DFT results

reaction Hf(HN(CH3)2)(NH2)(Cp)* → Hf(NH2)(Cp)* + HN(CH3)2* on Hf/N-terminated HfN(100)
functional: r²SCAN+rVV10//rev-vdW-DF2
remark: the same calculation in rev-vdW-DF2 missed its lab check
activation barrier from the adsorbed reactant: 0.11 eV

reaction MoHCp(CO)3* → MoH(CO)3* + (Cp)* on Mo(110) precovered with 11.4 O per nm², lateral cell area: 1.75 nm²
functional: rev-vdW-DF2
remark: this method missed its lab check on clean surfaces' barriers; a bond is so stretched that an adsorbate may be little more than its pieces; it may split as it lands; the layer has a lower arrangement that the search missed; the barrier may be far too high, as the path may not begin at the reactant's lowest pose; the layer rearranges into a higher form than its reference, and a lower one may exist; DFT didn't follow the whole path
activation barrier from the adsorbed reactant: 4.21 eV

bond scission in cyclo[C(C(CH)(CH$_{3}$))CHCHC(CH$_{3}$)(O)CHCH]* that forms cyclo[C(C(CH)(CH$_{3}$))CCHC(CH$_{3}$)(O)CHCH]* and an adatom of H on Ru(10$\bar{1}$1)
functional: rev-vdW-DF2
remark: this method missed its lab check
activation barrier from the adsorbed reactant: 0.36 eV

cleavage of CH$_{3}$CH(CH$_{3}$)NC(CH$_{2}$)NCH(CH$_{3}$)CH$_{3}$* into CH$_{3}$CH(CH$_{3}$)NC(CH$_{2}$)NC(CH$_{3}$)CH$_{3}$* and H* on Al/Cu-terminated η2-CuAl(001) (setting with b shortest and a longest)
functional: rev-vdW-DF2
remark: this method missed its lab check
activation barrier from the adsorbed reactant: 1.27 eV

decomposition of adsorbed Rh(acac)3 to adsorbed Rh(acac)2 and adsorbed acetylacetonate on the rhodium (211) surface precovered with 11.2 boron atoms per square nanometer, 1.78 nm² cell, acac: acetylacetonate
functional: rev-vdW-DF2
remark: this method missed its lab check on clean surfaces' barriers; the surface itself rearranges; DFT didn't follow the whole path
activation barrier from the adsorbed reactant: 1.33 eV

acac loss from adsorbed AlH$_{2}$(acac), giving AlH$_{2}$* + acac*, on Pt(111), acac: acetylacetonate
functional: rev-vdW-DF2
remark: this method missed its lab check; the path may rise further; only an estimate, as no saddle converged; further bonds break past the saddle
activation barrier from the adsorbed reactant: 0.09 eV
energy of the transition state relative to the gas-phase reactant: -0.22 eV

dissociation of adsorbed CH$_{3}$CH$_{2}$I into adsorbed CH$_{3}$CHI and H on Ir(111) with 1.9 preadsorbed Cp ligands per nm², lateral cell area: 1.61 nm²
functional: RPBE//rev-vdW-DF2
remark: the layer has a lower arrangement that the search missed; further bonds break past the saddle; the reactant is unbound in this method, so this means little
activation barrier from the adsorbed reactant: 1.35 eV

reaction SiH4* → SiH3* + H* on Si-terminated tetragonal MoSi2(112) precovered with 3.6 (Cp) per nm², lateral cell area: 1.65 nm²
functional: rev-vdW-DF2
remark: this method missed its lab check on clean surfaces' barriers; the barrier may be too high, as the path starts above the reactants' lowest state; the layer rearranges into a higher form than its reference, and a lower one may exist; the search may have missed a lower arrangement of the layer
activation barrier from the adsorbed reactant: 1.06 eV
energy of the transition state relative to the gas-phase reactant: 0.85 eV

the reaction RuCl2(CO)3* → RuCl2(CO)2* + CO* on Al-terminated RuAl(100) precovered with 1.9 CH3CH(CH2)CH3 per nm², 1.07 nm² cell
functional: RPBE//rev-vdW-DF2
remark: it may split as it lands
activation barrier from the adsorbed reactant: 1.40 eV

reaction Al(Me-amd)(C2H5)* → Al(Me-amd)* + C2H5* on Al-terminated NiAl(100), Me-amd: N,N'-dimethylacetamidinate
functional: RPBE//rev-vdW-DF2
remark: the barrier may be too low, as DFT didn't follow the whole path
activation barrier from the adsorbed reactant: 1.31 eV

splitting of surface-bound Nb(CH$_{3}$)$_{3}$Cl$_{2}$ into adsorbed Nb(CH$_{3}$)$_{3}$Cl and one chlorine adatom on the silicon-terminated (10$\bar{1}$2) face of NbSi$_{2}$ precovered with 9.8 hydrogen atoms per square nanometer, lateral cell area: 1.53 nm²
functional: rev-vdW-DF2
remark: this method missed its lab check on clean surfaces' barriers; the layer rearranges into a higher form than its reference, and a lower one may exist; the saddle has no imaginary mode on a rigid slab; the surface itself rearranges
activation barrier from the adsorbed reactant: 0.51 eV

splitting of adsorbed cyclo[CH(SiI$_{2}$)CHCHCHCH] into adsorbed Cp and adsorbed SiI$_{2}$ on the Si/Ti-terminated (0001) facet of Ti$_{5}$Si$_{3}$
functional: RPBE//rev-vdW-DF2
remark: the surface itself rearranges; the program warned about an electronic state
activation barrier from the adsorbed reactant: 1.05 eV

splitting of surface-bound MoOBr into surface-bound MoBr and one oxygen adatom on the (001) face of beta-Mo$_{2}$N terminated by molybdenum and nitrogen
functional: optB88-vdW//rev-vdW-DF2
remark: the same calculation in rev-vdW-DF2 missed its lab check
activation barrier from the adsorbed reactant: 1.67 eV

Ni(PF$_{3}$)$_{4}$* → Ni(PF$_{3}$)$_{3}$* + PF$_{3}$* over NiSi(111) terminated by Ni and Si, I precoverage 3.9 nm⁻², lateral cell area: 1.54 nm²
functional: rev-vdW-DF2
remark: this method missed its lab check on clean surfaces' barriers
activation barrier from the adsorbed reactant: 1.08 eV
energy of the transition state relative to the gas-phase reactant: 0.54 eV

Ti(CH$_{3}$)Cl$_{3}$* → TiCl$_{3}$* + CH$_{3}$* on silicon-terminated C54-TiSi$_{2}$(111) with 10.3 preadsorbed Cl/nm², lateral cell area: 1.36 nm²
functional: rev-vdW-DF2
remark: this method missed its lab check on clean surfaces' barriers; the surface itself rearranges; the layer rearranges into a lower form than its reference; it may split as it lands; the layer has a lower arrangement that the search missed; counts from the reactant's rearranged layer; may include a further rebuilding of the surface
activation barrier from the adsorbed reactant: 1.28 eV

loss of one H atom from adsorbed N(CH$_{3}$)$_{2}$ to the surface, forming CH$_{3}$NCH$_{2}$* and H*, on Si-terminated Mo$_{5}$Si$_{3}$(110)
functional: r²SCAN+rVV10//rev-vdW-DF2
remark: the same calculation in rev-vdW-DF2 missed its lab check
activation barrier from the adsorbed reactant: 1.46 eV